Computed values

Mo-on-Mo(321) thermal ALD with a Mo(EtPh)2 dose ahead of each H$_{2}$ dose, doses: 10 Pa for 2 s then 100 Pa for 10 s, with 5 s purges, PhEt: ethylbenzene / a mean-field microkinetic model on rev-vdW-DF2 (worse than guessing on published processes) (remark: this model missed its lab check; every site acts as a step edge in the model; the precursor already loosens a ligand as it lands; the model has no sink for the precursor's carbon, so any that stays limits growth; saturation is unsure, as dense layers rebuild the surface; no growth of Mo, with solid MoC favoured; that may be false, as this functional puts deposition too far uphill; the lack of growth may be false, as a ligand can't leave in the model) / net Mo growth per cycle (100 °C) 0.00 atoms/nm²
thermal ALD of MoSi2 on Mo/Si-terminated tetragonal MoSi2(110) from Mo((CH3)3CN)2(N(CH3)2)2, then SiH3CH3, doses: 10 Pa for 2 s then 100 Pa for 10 s, with 5 s purges / a mean-field microkinetic model on RPBE//rev-vdW-DF2 (worse than guessing on published processes) (remark: this model missed its lab check; growth from the precursor alone may be false; the model has no sink for the precursor's carbon, so any that stays limits growth; no growth of MoSi2, with solid C favoured; that may be false, as this functional puts deposition too far uphill) / net Mo growth per cycle (400 °C) 0.00 atoms/nm² / net Si growth per cycle (400 °C) 0.00 atoms/nm²